First-principles data

## ordered Sn0.25Si0.75 in Fmm2, (010)-oriented surface, 9.6-Å-thick slab passivated with hydrogen
PBEsol results
slab thickness between the outermost non-H nuclei: 8.296 Å
shortest distance between non-H atoms: 2.356 Å

## hexagonal diamond Sn in P63/mmc, (0001)-oriented surface, 7.6-Å-thick slab passivated with hydrogen
PBEsol results
slab thickness between the outermost non-H nuclei: 4.620 Å
shortest distance between non-H atoms: 2.807 Å